Task: estimate the finite-field PBEsol result for those unreacted O-H bonds that were held in place (2 per cell) around the step Hf-O-H* + AlMe3 → Hf-O-AlMe2* + CH4 (earlier: HfCl4 binds at O-H and loses Cl as HCl, then H2O replaces the grafted group's Cl with OH, releasing HCl (three times)) on α-cristobalite SiO₂(101) with a single-silanol density of 4.9 nm⁻² (1.6 nm² cell) (remark: not checked against measurements; each bond is taken as a local mode).
Answer: integrated molar absorption coefficient summed over their IR stretching bands (before the step, field normal to the surface) 15 km/mol